AgCuF6 in R-3, (10-10) surface, 4.5 Å film by HISS → electron affinity (EA) 8.12 eV
cubic BaPtGa(001) slab in P2_13, No. 198, 13.6 Å film by AM05 (remark: doubtful: it includes the strain energy of another functional's geometry) → surface energy 0.88 J/m²